Calculated properties

crystal  symmetry  system  theory  remark  energy measured from that of the Cm ordering with an unlike-pair fraction of 46% [meV/atom]
InGaAl2Sb4  P1, no. 1  P1-type order, 58% pairs of dissimilar atoms  revTPSS  doubtful: it includes the strain energy of another functional's geometry  -0.353